B20 RuSi, substitutional Ti impurity at the Ru site (TiRu), 1/16 substitution by HSE06 (remark: doubtful: it includes the strain energy of another functional's geometry) => substitution energy 0.8 eV
Ba2MgAu6Si [R-3m], substitutional In impurity at the Au site (InAu), 1/18 substitution by r2SCAN => substitution energy 0.6 eV